[HISS] tetragonal SrCa2Au3(110) (space group P4/mmm), 12.9 Å thin film: work function = 2.79 eV
[AM05+SOC] tetragonal WCo2Ni (space group P4/mmm), neutral Co(W) defect, 32-atom host supercell: density of states within about 0.4 eV of the Fermi level = 0.934 states/eV per atom, net spin moment of the cell = 6.1 μB, largest spin moment on one atom = 1.968 μB, largest orbital moment on one atom, in size = 0.140 μB
[PBEsol] tetragonal SrPt2GaGe(100) (space group P4/nmm), 6.5 Å thin film: work function = 3.73 eV
[PET-OMat-S (machine-learned potential)] tetragonal Cs2NbClI5 (space group I4mm): formation energy = -1.23 eV per atom
[MACE-MPA-0 (machine-learned potential)] rhombohedral BaCu2Al(10-10) (space group R-3m), 7.4 Å thin film: surface energy = 0.89 J/m²
[r2SCAN] orthorhombic Au5Cu3 (space group Cmmm), neutral V(Cu) defect (next to 10 Au and 2 Cu), 32-atom host supercell, Au-rich regime: formation energy = 0.30 eV
[r2SCAN] GaAl4PAs4 (space group Cm), (010) surface, 4.0 Å film: electron affinity = 3.58 eV
[optB88-vdW] tetragonal Ba3O2(110) (space group I41md), 5.5 Å thin film: density of states within about 0.2 eV of the Fermi level = 0.439 states/eV per atom
[PBEsol] orthorhombic Ru3WNi2Cu2Al8 (space group Fmmm) (remark: doubtful: the cell and its end members may not have kept one structure): energy of mixing from Ru2NiCuAl4 and W2NiCuAl4 in the Pmmm structure = 65.68 meV/atom
[PBEsol+U] Cd2Zn2SeTe3 (space group Pm): calculated widest gap near the Fermi level = 0.729 eV, calculated gap between filled and empty levels = 0.729 eV
[PBEsol+DMFT] Ti2W2CN (space group I-4m2): largest lasting moment of a d shell in the paramagnet = 0.120 μB, largest instantaneous moment of a d shell = 1.560 μB, mass enhancement of the quasiparticles = 1.100
[MS0] orthorhombic YRuSn2(001) (space group Cmcm), 11.0 Å thin film: density of states within about 0.2 eV of the Fermi level = 0.548 states/eV per atom